HSE06 predicts that a (0001)-oriented PbSb2O6-type SrSb2O6 surface (half a plane of Sr termination above 3 O, from the bulk band edges) has a VBM depth below vacuum of 6.0 eV. r2SCAN predicts that a (001)-oriented KNa2P3O9 surface (P-1, no. 2) (O termination above 2 O, from the bulk band edges) has a VBM depth below vacuum of 7.0 eV. r2SCAN predicts that a (001)-oriented Zn5SeS4 surface (I-4m2, no. 119) (half a plane of Zn termination above S, Zn, S, Zn, S, Zn and S, from the bulk band edges) has a VBM depth below vacuum of 5.7 eV. r2SCAN+U gives a (100)-oriented Ba2FeTaO6 surface (Fm-3m, no. 225) (FeTaO4 termination above Ba2O2, from the bulk band edges) a VBM depth below vacuum of 6.8 eV. HSE06 gives a (100)-oriented Bi2Se3 surface (C2/m, no. 12) (Se termination above Bi and Se, from the bulk band edges) a VBM depth below vacuum of 5.7 eV. HSE06 gives a (110)-oriented K2NiF4-type Ba2SnO4 surface (half a plane of O termination above Ba2SnO2, from the bulk band edges) a VBM depth below vacuum of 6.6 eV. HSE06 predicts that a (110)-oriented Ag4SiO4 surface (P4_2/n, no. 86) (Ag termination above O, from the bulk band edges) has a VBM depth below vacuum of 5.3 eV. r2SCAN gives a (10-11)-oriented Ba7Sn(BO3)6 surface (R-3, no. 148) (Ba termination above 2 O, from the bulk band edges) a VBM depth below vacuum of 4.2 eV.